DFT results

Crystal  Symmetry  Functional  Incompressibility [GPa]
HfCuNS  R3̄m  DFT-PBEsol  157
Rh₆ZrGe₄  P6̄m2  MACE-MPA-0 (machine-learned potential)  190
AgBa₈As₅  I4̄  DFT-PBEsol  30
HgAgSCl  Pmma  PET-OMat-S (machine-learned potential)  24
Zr₄HfC₄  I4/m  DFT-PBEsol  197
PdTiP  Pnma  SevenNet-l3i5 (machine-learned potential)  146
perovskite CsCaH3  Pm-3m  DFT (LDA)  28
Fr4K2I3Cl3  P-3m1  DFT (r2SCAN)  12